First-principles data

- NbGe, (001) film, approx. thickness 10 Å, Mn instead of the outermost Nb: HSE12s density of states within about 0.2 eV of the Fermi energy 0.381 states/eV per atom, degree of spin polarisation around E_F 11.90 %, max. atomic spin moment m_s 4.330 Bohr magnetons
- rhombohedral BaCu (space group R-3m, No. 166): rev-vdW-DF2 density of states within about 0.2 eV of the Fermi energy 0.635 states/eV per atom, mean carrier speed at the Fermi energy 3.767 10⁵ m/s
- Hf4C2AsSe (space group P-6m2), (11-20) surface, 5.1 Å film: r2SCAN+SOC density of states within about 0.2 eV of the Fermi energy 0.565 states/eV per atom
- Ag4CuIn (space group P4/mmm), (110) surface, 8.4 Å film: optPBE-vdW density of states within about 0.2 eV of the Fermi energy 0.396 states/eV per atom
- Zr3IrGa5 (space group P-62m): r2SCAN+SOC density of states within about 0.2 eV of the Fermi energy 0.366 states/eV per atom
- Mn3Fe2Co2 (space group R-3m): HISS density of states within about 0.2 eV of the Fermi energy 0.561 states/eV per atom
- cubic TiV2Mo (space group Fm-3m, No. 225), (110) surface, 6.5 Å thick layer: HSE06 hybrid DFT density of states within about 0.2 eV of the Fermi energy 1.004 states/eV per atom
- BaPdZn2 (space group Cmcm), (001) surface, 7.6 Å film: r2SCAN+SOC density of states within about 0.2 eV of the Fermi energy 0.427 states/eV per atom